According to r2SCAN, Cs<sub>5</sub>ReO<sub>6</sub> (C2/m) has a 5p-projected electron count per Cs site in the occupied bands of 5.9, a barycentre of the filled part of the Cs 5p band referenced to the valence band edge E<sub>v</sub> of -7.91 eV, a 5d-projected electron count per Re site in the occupied bands of 3.9, a barycentre of the filled part of the Re 5d band referenced to the valence band edge E<sub>v</sub> of -4.07 eV, a 2p-projected electron count per O site in the occupied bands of 5.1 and a barycentre of the filled part of the O 2p band referenced to the valence band edge E<sub>v</sub> of -1.60 eV. At the r2SCAN level, LaIr<sub>6</sub>Si<sub>4</sub> (P-6m2) shows an E<sub>f</sub> of -0.9 eV per atom. At the r2SCAN level, La<sub>2</sub>FePt<sub>3</sub>Si<sub>4</sub> (P-4m2) shows a La 5d projected DOS at the Fermi level (states/eV per La atom) of 0.51, a La 4f projected DOS at the Fermi level (states/eV per La atom) of 0.067, a Fe 3d projected DOS at the Fermi level (states/eV per Fe atom) of 0.85, a Pt 5d projected DOS at the Fermi level (states/eV per Pt atom) of 0.18 and a Si 3p projected DOS at the Fermi level (states/eV per Si atom) of 0.27. According to r2SCAN shifted to the HSE06 gap, Na<sub>2</sub>LiAs (P6<sub>3</sub>/mmc) has a refractive index in the long-wavelength limit of 2.60, a high-frequency dielectric constant of 6.74, an index of refraction at 589 nm of 3.04, a birefringence Δn at long wavelengths of 0.071, an optical birefringence at 589 nm of 0.426 and a photon energy at which the direct absorption coefficient reaches 1 μm⁻¹ of 1.22 eV.